DFT results

| Formula | Symmetry | Method | Result |
|---|---|---|---|
| Rb3Na3MnBr8 | R-3m | DFT-HSE06 | theoretical lowest direct bandgap 4.57 eV |
| monoclinic CsTlCuCl4 | P21/m | DFT-HSE06 | theoretical energy gap 2.00 eV |
| monoclinic Pd5AuH4 | C2/m | DFT-r2SCAN | real part of the dielectric function at 633 nm -6.3; ε″(633 nm) 17 |
| monoclinic Li5Fe5Ti2O12 | C2 | r²SCAN+U | occupation n_3d per Fe atom 6.1; DOS-weighted average of E − E_VBM over occupied Fe 3d states -4.15 eV; occupation n_3d per Ti atom 1.9; DOS-weighted average of E − E_VBM over occupied Ti 3d states -4.99 eV; occupation n_2p per O atom 5.2; DOS-weighted average of E − E_VBM over occupied O 2p states -4.18 eV |